Simulation summary

compound; symmetry; case; functional; remark; result
Ti4AlN3 MAX phase; -; Ni replacing Ti (6-fold site), 4.17% Ni substitution; HSE06; -; calculated E_LUMO − E_HOMO 0.000 eV
rubidium nickel bromide (RbNiBr3); P63/mmc; neutral vacancy on the Ni sublattice, 30 atoms per supercell; HSE06; not the ground state; "calculated largest energy gap near the Fermi level 2.681 eV; calculated E_LUMO − E_HOMO 0.084 eV; total spin moment per cell 8 Bohr magnetons; largest atomic spin magnetic moment 1.620 Bohr magnetons"
IrB; Cmcm; Cu substituting for Ir, 1 in 16; HSE06; -; energy of substitution 3.00 eV
Pd2Au; I4/mmm; neutral Au-on-Pd antisite, 27-atom cell, Pd-rich; MS-PBEl; doubtful: it includes the strain energy of another functional's geometry; defect formation enthalpy ΔH_f 0.00 eV